First-principles data

optB88-vdW//rev-vdW-DF2 run on splitting of chemisorbed CH₃O into adsorbed HCHO and a hydrogen adatom on Si-terminated Mo₃Si(110) (remark: not checked against measurements) finished: reaction energy for separately adsorbed reactants and products = 0.83 eV
rev-vdW-DF2//r2SCAN+rVV10 run on bare Mo(110), reaction [C2H5O]* + Mo(CO)6 → [C2H5O]Mo(CO)5* + CO at a full inhibitor layer of ethanol (bound by EtOH → C2H5O* + ½ H2; 5.9 per nm²), 1.54 nm² cell (remark: not checked against measurements) finished: ΔEr for forming the adsorbed products from the non-interacting reactants = -0.54 eV
ωB97M-V//r2SCAN+rVV10 run on bare noncrystalline Al₂O₃, reaction SiMe3(NMe2) → SiC4H12N* + CH3* (SiMe3(NMe2) = (dimethylamino)trimethylsilane), supercell area of 1.11 nm² (remark: not checked against measurements; one patch of a glass that a learned potential made) finished: ΔEr for forming the adsorbed products from the non-interacting reactants = -2.65 eV
optB88-vdW//rev-vdW-DF2 run on Al(CH₃)₂(a) + RuCl₄(a) → Al(CH₃)₂Cl(a) + RuCl₃(a) on a Ru(0001) surface (remark: this method puts whole depositions too far uphill) finished: reaction energy for separately adsorbed reactants and products = 0.39 eV
rev-vdW-DF2 run on decomposition of adsorbed Ti(NH)F₃ to adsorbed TiF₃ and adsorbed NH on N/Ti-terminated TiN(100) (remark: this method puts whole depositions too far uphill) finished: reaction energy for separately adsorbed reactants and products = 2.07 eV
optB88-vdW//rev-vdW-DF2 run on breakdown of CF₃C(O)O already adsorbed on rhodium (111) into CF₃* and CO₂* (remark: not checked against measurements) finished: reaction energy for separately adsorbed reactants and products = 0.10 eV
ωB97M-V//r2SCAN+rVV10 run on model SiOCH: methylated a-SiO₂, 2.8 Si-CH₃ nm⁻², 1.4 OH nm⁻², reaction O-H* + AlH3(NMe3) → O-AlH2(NMe3)* + H2 (AlH3(NMe3) = trihydrido(trimethylamine)aluminium), supercell area of 1.45 nm² (remark: not checked against measurements; one patch of a glass that a learned potential made; the slab may have a lower form) finished: ΔEr for forming the adsorbed products from the non-interacting reactants = -2.02 eV, reaction energy from the separated reactants to the separated products = -1.97 eV, E_des of the gaseous product = 0.05 eV
r2SCAN+rVV10//rev-vdW-DF2 run on reaction Ni(NO)* → Ni* + NO* on Ni-terminated δ-Ni2Si(100) (axes b < a < c) (remark: this method puts whole depositions too far uphill) finished: reaction energy for separately adsorbed reactants and products = 0.12 eV
r2SCAN+rVV10 run on Nb(110) + 3.3 Br nm⁻² (terrace), etch step *NbBr3 + *Br → NbBr4(g) (the Nb is an adatom, and takes Br from the terrace), cell area 1.23 nm² (remark: not checked against measurements; other bonds change too) finished: ΔEr for forming the adsorbed products, before they desorb = 0.39 eV
RPBE//rev-vdW-DF2 run on the reaction Ti(C2H4)Br3* → TiBr3* + C2H4* on Al-terminated γ-TiAl(110) (remark: this method puts whole depositions too far uphill; may include the slab's own magnetism) finished: reaction energy for separately adsorbed reactants and products = 0.51 eV
ωB97M-V//r2SCAN+rVV10 run on non-crystalline HfO₂ with 6.7 surface OH groups per square nanometer, reaction [C2H5O]* + HfCl4 → Cl* + [C2H5O]HfCl3 at a full inhibitor layer of ethanol (bound by EtOH + OH* → C2H5O* + H2O; 5.9 per nm²), supercell area of 1.19 nm² (remark: not checked against measurements; one patch of a glass that a learned potential made) finished: reaction energy from the separated reactants to the separated products = -0.31 eV
optB88-vdW//rev-vdW-DF2 run on reaction Al(acac)(CH3)* → Al(acac)* + CH3* on Al-terminated RuAl(100), acac: acetylacetonate (remark: this method puts whole depositions too far uphill) finished: reaction energy for separately adsorbed reactants and products = 0.73 eV
r2SCAN+rVV10//rev-vdW-DF2 run on reaction Ta((CH3)3CN)(N(CH3)2)2(NH3)* → Ta((CH3)3CN)(N(CH3)2)2(NH2)* + H* on N-terminated ε-TaN(10-11) (remark: this method puts whole depositions too far uphill) finished: reaction energy for separately adsorbed reactants and products = -1.19 eV
RPBE//rev-vdW-DF2 run on the reaction CH3CHCHC* → CH2CHCHC* + H* on Si-terminated CoSi2(111) (remark: not checked against measurements) finished: reaction energy for separately adsorbed reactants and products = 0.36 eV
RPBE//r2SCAN+rVV10 run on Ir(111) + 3.9 Br nm⁻² (terrace), etch step *IrBr2 + *Br → IrBr3(g) (the Ir is an adatom, and takes Br from the terrace), cell area 1.02 nm² (remark: not checked against measurements; a structure isn't fully relaxed) finished: E_rxn to the adsorbed product (lowest-energy configuration found) = 0.29 eV
rev-vdW-DF2 run on the reaction SiIN(C(CH3)(NCH3))(CH3)* → SiN(C(CH3)(NCH3))(CH3)* + I* on Si-terminated MnP-type RhSi(011) (axes b < a < c) (remark: not checked against measurements) finished: reaction energy for separately adsorbed reactants and products = -0.06 eV
optB88-vdW//rev-vdW-DF2 run on cleavage of fluorine from surface-bound TiF₃, with TiF₂ and F both staying adsorbed, on C54-TiSi₂(111) terminated by silicon (remark: this method puts whole depositions too far uphill) finished: reaction energy for separately adsorbed reactants and products = 0.34 eV
optB88-vdW//r2SCAN+rVV10 run on W(110) (clean surface), reaction Hf(NEtMe)4 → Hf(NEtMe)3* + NEtMe* (Hf(NEtMe)4 = tetrakis(ethylmethylamido)hafnium) at a full inhibitor layer of ethanol (bound by EtOH → C2H5O* + ½ H2; 6.7 per nm²), less one molecule per cell,, supercell area of 1.48 nm² (remark: not checked against measurements; a product has no bond to the surface, and might desorb; the reference layer relaxed to a lower form) finished: ΔEr for forming the adsorbed products from the non-interacting reactants = 1.41 eV
PBE0-D3(BJ) on r2SCAN+rVV10 geometries run on amorphous Si3N4, reaction Si-N + HCl → Si-Cl + H-N of one molecule with one Si-N bond, at one 1.68 Å bond picked as typical, with the attacked Si bonded to 4 N, and the leaving N to 3 Si at angles of 126° and 137° to the bond (remark: the same calculation in r2SCAN+rVV10 missed its lab check on reaction energies; a learned potential made the glass; other bonds change too; the molecule splits at another bond first; the attacked bond doesn't fully break) finished: E(product) − E(empty glass) − E(free molecule) = 3.11 eV
HSE06-D3(BJ)//r2SCAN+rVV10 run on m-ZrO₂(1̄11) hydroxylated with 4.5 bridging OH nm⁻², reaction O-H* + HfCp2Cl2 → O-Hf(C5H5)Cl2* + CpH (HfCp2Cl2 = dichlorobis(cyclopentadienyl)hafnium), supercell area of 1.33 nm² (remark: not checked against measurements; other bonds change too) finished: reaction energy from the separated reactants to the separated products = -2.09 eV
optB88-vdW//rev-vdW-DF2 run on the reaction Sc(CH3NC(CH3)NCH2)Cp2* → ScCp2* + CH3NC(CH3)NCH2* on Al/Sc-terminated Al3Sc(111) (remark: this method puts whole depositions too far uphill) finished: reaction energy for separately adsorbed reactants and products = -0.31 eV
optB88-vdW//rev-vdW-DF2 run on *Al(CH₃)₃ + *TiCl₄ → *Al(CH₃)₃Cl + *TiCl₃ on Al-terminated Al₃Ti(110) (remark: this method puts whole depositions too far uphill) finished: reaction energy for separately adsorbed reactants and products = 0.54 eV
RPBE//rev-vdW-DF2 run on the reaction CH2N* → CH2* + N* on Mo/N-terminated β-Mo2N(001) (remark: not checked against measurements) finished: reaction energy for separately adsorbed reactants and products = -0.21 eV
r2SCAN+rVV10//rev-vdW-DF2 run on dissociation of adsorbed CH₃N(CH₃)CH₂C(CH₃)(O)O into adsorbed CH₃N(CH₃)CHC(CH₃)(O)O and H on Cu(111) (remark: not checked against measurements) finished: reaction energy for separately adsorbed reactants and products = 0.76 eV
r2SCAN+rVV10 run on non-crystalline InGaZnO₄ with 6.9 surface OH groups per square nanometer, reaction O-[C3H9Si]* + HfCl4 → O-HfCl3* + [C3H9Si]Cl at a full inhibitor layer of (dimethylamino)trimethylsilane (bound by SiMe3(NMe2) + H* → SiC3H9* + C2H7N; 3.4 per nm²), less one molecule per cell,, supercell area of 1.16 nm² (remark: not checked against measurements; includes a rearrangement of the surface; one patch of a glass that a learned potential made; the slab has a lower form) finished: reaction energy from the separated reactants to the separated products = -0.61 eV
HSE06-D3(BJ)//r2SCAN+rVV10 run on non-crystalline TiO₂ with 4.1 surface OH groups per square nanometer, reaction O-H* + Ru(EtCp)(NC4H4) → O-Ru(NC4H4)* + EtCpH (Ru(EtCp)(NC4H4) = (ethylcyclopentadienyl)(pyrrolyl)ruthenium), supercell area of 1.46 nm² (remark: not checked against measurements; one patch of a glass that a learned potential made) finished: ΔEr for forming the adsorbed products from the non-interacting reactants = 0.05 eV
optB88-vdW//rev-vdW-DF2 run on the reaction SiCl* → Cl* + Si* on Si-terminated NbSi2(10-12) (remark: not checked against measurements) finished: reaction energy for separately adsorbed reactants and products = -0.16 eV
r2SCAN+rVV10//rev-vdW-DF2 run on dissociation of adsorbed RuCl(CO)₂ into adsorbed Ru(CO)₂ and adsorbed Cl on the Ru/Si-terminated (110) surface of CsCl-type RuSi (remark: this method puts whole depositions too far uphill) finished: reaction energy for separately adsorbed reactants and products = 0.35 eV
rev-vdW-DF2 run on dissociation of SiCl₂I₂* into SiCl₂I* and I* on Si-terminated hexagonal MoSi₂(101̄1) (remark: not checked against measurements; the surface itself rearranges) finished: reaction energy for separately adsorbed reactants and products = -1.38 eV
optB88-vdW//rev-vdW-DF2 run on Rh–ring bond cleavage in Rh(cyclo[CCHCHCHCH])(C₂H₄)₂* yielding Rh(C₂H₄)₂* and cyclo[CCHCHCHCH]* on an Al/Rh-terminated RhAl(110) slab (remark: this method puts whole depositions too far uphill) finished: reaction energy for separately adsorbed reactants and products = -0.10 eV
r2SCAN+rVV10//rev-vdW-DF2 run on dissociation of adsorbed CH₃CH(CH₃)NCH₂ into adsorbed CH₃CH(CH₃)NCH and H on Ni(111) (remark: not checked against measurements) finished: reaction energy for separately adsorbed reactants and products = -0.50 eV